With PBEsol on HSE06 geometries, we obtain for the Li(Ga)–H(i) center in wurtzite GaN (P63mc) (charge 0, spin 1/2, about Cs symmetry, nucleus: Ga with 4 N at 1.93 to 1.98 Å and 1 Li at 2.69 Å, 1.98 Å from the atom with the most spin) a quadrupole coupling eQVzz/h of ⁶⁹Ga of 12.1 MHz and a net spin on the atom (in its Voronoi cell) of 0.000 electrons.
With DD-PBE0 on HSE06 geometries, we obtain for the Ge(Ga)–Ti(Ga) center in beta-Ga2O3 (C2/m) (charge +1, spin 1/2, on the Ga site with 4 O at a mean 1.84 Å and the Ga site with 6 O at a mean 2.00 Å, about C1 symmetry, nucleus: Ga with 6 O at 1.93 to 2.07 Å, 3.05 Å from the atom with the most spin) a quadrupole coupling eQVzz/h of ⁶⁹Ga of 7.49 MHz and a net spin on the atom (in its Voronoi cell) of 0.007 electrons.